DFT results

Q: What does optB88-vdW give for a (0001)-oriented BaPb₃ surface [R-3m] (5.7-Å-thick slab)?
A: The E_vac − EF is 2.91 eV.

Task: estimate the PBEsol result for LiAgPb₂Te₂F₂ [P-4m2].
Answer: atomic volume 21.6 Å^3/atom